Simulation summary

WC gives Pt replacing Ru (Pt_Ru) in CsCl-type RuSi (No. 221) (site fraction 1/16) (remark: doubtful) a density of states within about 0.4 eV of the Fermi energy of 0.347 states/eV per atom.